According to SCAN, CdAg [P4/mmm] (remark: doubtful: it includes the strain energy of another functional's geometry) has an energy of mixing from Cd and Ag in the Fm-3m structure of -83.11 meV/atom.